DFT results

3C-SiC:Pb (F-43m, [Pb] = 1.5×10²¹ cm⁻³, 3.12% of Si sites), neutral dopants in a periodic supercell, undoped r2SCAN lattice parameters, without SOC
functional: r2SCAN
remark: not checked against measurements
ratio of doped to pristine conduction band velocity where EF would lie with one electron per dopant, corrected for the array's zone folding: 0.98
conduction-band spectral weight after unfolding, at the energy one electron per impurity atom would reach: 93 %
relative Pb weight in conduction-band states at the one-electron-per-dopant filling level: 2.3 %
contribution of the replaced host atom to the conduction band before doping, at the Fermi level for one electron per dopant: 2.3 %